First-principles data

YCo2SiC (space group Cmcm, orthorhombic); r²SCAN; Im ε_inter at ħω = 0.5 eV: 29; Im ε_inter at ħω = 0.75 eV: 18; Im ε_inter at ħω = 1 eV: 27; Im ε_inter at ħω = 1.25 eV: 25; Im ε_inter at ħω = 1.5 eV: 19; Im ε_inter at ħω = 2 eV: 23